DFT results

DFT (PBEsol) gives orthorhombic SrCaPdGa (Amm2) (remark: without LO-TO splitting) a highest Γ-point phonon frequency of 199 cm⁻¹.